DFT results

compound	space group	functional	900 K thermoelectric power (TEP) without doping [μV K⁻¹]
monoclinic Y4N2SeS2	C2/m	r2SCAN + spin-orbit coupling	144